r2SCAN predicts that NiH (Fm-3m) has an electrons per atom (filled shells, Ni 3d) of 8.9, a band centre from the Fermi level (filled shells, Ni 3d) of -1.92 eV, an electrons per atom (filled shells, H 1s) of 1.2 and a band centre from the Fermi level (filled shells, H 1s) of -8.06 eV.
r2SCAN gives ZrRuAs (zirconium ruthenium arsenide) (No. 189) an electrons per atom (filled shells, Zr 4d) of 3.1, a band centre from the Fermi level (filled shells, Zr 4d) of -2.96 eV, an electrons per atom (filled shells, Ru 4d) of 7.3, a band centre from the Fermi level (filled shells, Ru 4d) of -2.64 eV, an electrons per atom (filled shells, As 4s) of 1.4 and a band centre from the Fermi level (filled shells, As 4s) of -12.60 eV.
r2SCAN predicts that Zr6Co2Ru intermetallic (No. 71) has an electrons per atom (filled shells, Zr 4d) of 3.1, a band centre from the Fermi level (filled shells, Zr 4d) of -1.94 eV, an electrons per atom (filled shells, Co 3d) of 7.9, a band centre from the Fermi level (filled shells, Co 3d) of -2.00 eV, an electrons per atom (filled shells, Ru 4d) of 7.4 and a band centre from the Fermi level (filled shells, Ru 4d) of -2.39 eV.
r2SCAN predicts that Ag2Sr2TeSF2 (No. 99) has an electrons per atom (filled shells, Ag 4d) of 9.9, a band centre from the valence band top (filled shells, Ag 4d) of -3.96 eV, an electrons per atom (filled shells, Te 5s) of 1.8, a band centre from the valence band top (filled shells, Te 5s) of -10.82 eV, an electrons per atom (filled shells, Te 5p) of 5.1 and a band centre from the valence band top (filled shells, Te 5p) of -2.09 eV.
r2SCAN+rVV10 gives BaInPbH (barium indium lead hydride) (No. 156) an electrons per atom (filled shells, Ba 5p) of 5.9, a band centre from the valence band top (filled shells, Ba 5p) of -14.05 eV, an electrons per atom (filled shells, In 5s) of 1.1, a band centre from the valence band top (filled shells, In 5s) of -6.09 eV, an electrons per atom (filled shells, In 5p) of 2.2 and a band centre from the valence band top (filled shells, In 5p) of -3.30 eV.
r2SCAN gives Zr3Ru2Ir (P4/mmm) an electrons per atom (filled shells, Zr 4d) of 2.9, a band centre from the Fermi level (filled shells, Zr 4d) of -3.30 eV, an electrons per atom (filled shells, Ru 4d) of 7.4, a band centre from the Fermi level (filled shells, Ru 4d) of -3.00 eV, an electrons per atom (filled shells, Ir 5d) of 8.0 and a band centre from the Fermi level (filled shells, Ir 5d) of -3.63 eV.
r2SCAN+U predicts that CuCo(SO4)2 (P21/c) has an electrons per atom (filled shells, O 2p) of 4.9 and a band centre from the valence band top (filled shells, O 2p) of -3.83 eV.
r2SCAN predicts that Hf3Pd intermetallic (No. 123) has an electrons per atom (filled shells, Hf 5d) of 3.0, a band centre from the Fermi level (filled shells, Hf 5d) of -1.69 eV, an electrons per atom (filled shells, Pd 4d) of 9.2 and a band centre from the Fermi level (filled shells, Pd 4d) of -3.89 eV.
r2SCAN predicts that BaAu2SnGe (barium gold tin germanide) (No. 129) has an electrons per atom (filled shells, Sn 5p) of 3.2, a band centre from the Fermi level (filled shells, Sn 5p) of -2.70 eV, an electrons per atom (filled shells, Ge 4s) of 1.7, a band centre from the Fermi level (filled shells, Ge 4s) of -8.21 eV, an electrons per atom (filled shells, Ge 4p) of 3.1 and a band centre from the Fermi level (filled shells, Ge 4p) of -2.95 eV.
r2SCAN predicts that PtSiBi (C2/m) has an electrons per atom (filled shells, Bi 6p) of 3.1 and a band centre from the Fermi level (filled shells, Bi 6p) of -3.23 eV.
r2SCAN+U gives CuMoO4 (copper molybdenum oxide) (No. 2) an electrons per atom (filled shells, Cu 3d) of 9.1, a band centre from the valence band top (filled shells, Cu 3d) of -3.11 eV, an electrons per atom (filled shells, Mo 4d) of 3.3, a band centre from the valence band top (filled shells, Mo 4d) of -4.21 eV, an electrons per atom (filled shells, O 2p) of 4.8 and a band centre from the valence band top (filled shells, O 2p) of -2.72 eV.
r2SCAN+rVV10 predicts that C3H7N3O4S (No. 14) has an electrons per atom (filled shells, N 2p) of 3.7, a band centre from the valence band top (filled shells, N 2p) of -5.56 eV, an electrons per atom (filled shells, S 3p) of 1.3 and a band centre from the valence band top (filled shells, S 3p) of -6.74 eV.
r2SCAN+U predicts that Fe8O9 (iron oxide) (No. 2) has an electrons per atom (filled shells, Fe 3d) of 6.1, a band centre from the valence band top (filled shells, Fe 3d) of -4.26 eV, an electrons per atom (filled shells, O 2p) of 5.2 and a band centre from the valence band top (filled shells, O 2p) of -4.23 eV.
r2SCAN predicts that Cu5GaSi (copper gallium silicide) (No. 63) has an electrons per atom (filled shells, Cu 3d) of 9.7, a band centre from the Fermi level (filled shells, Cu 3d) of -3.76 eV, an electrons per atom (filled shells, Ga 4s) of 1.4, a band centre from the Fermi level (filled shells, Ga 4s) of -7.24 eV, an electrons per atom (filled shells, Ga 4p) of 2.8 and a band centre from the Fermi level (filled shells, Ga 4p) of -4.00 eV.
r2SCAN predicts that La7Rh5In6Ge3 (lanthanum rhodium indium germanide) (No. 174) has an electrons per atom (filled shells, Ge 4p) of 2.9 and a band centre from the Fermi level (filled shells, Ge 4p) of -2.18 eV.
r2SCAN predicts that La4Sn2Bi (I-42d) has an electrons per atom (filled shells, Sn 5p) of 3.0, a band centre from the Fermi level (filled shells, Sn 5p) of -1.60 eV, an electrons per atom (filled shells, Bi 6s) of 1.6, a band centre from the Fermi level (filled shells, Bi 6s) of -10.90 eV, an electrons per atom (filled shells, Bi 6p) of 3.6 and a band centre from the Fermi level (filled shells, Bi 6p) of -2.48 eV.